First-principles data

formula; space group; theory; result
Pt-Cu-Al compound Pt₂CuAl₃; P-4m2, no. 115; DFT (r2SCAN); "a 4.158 Å; c lattice constant 11.63 Å"
GdScSi; I4/mmm; hybrid DFT (HSE06); calculated band gap 0.0 eV